Calculated properties

| crystal | case | functional | remark | charge state with minimum formation energy at the SnO VBM [e] | charge state with the lowest formation energy for EF at the CBM of SnO [e] |
|---|---|---|---|---|---|
| interstitial H near the interface of amorphous Al2O3 on SnO(001) | 0.2 Å into the SnO from interface 1, bonded to 1 O at charge +1, bonded to 1 Sn at charge -1 | TASK | one site in one model; shallow levels aren't counted | 1 | -1 |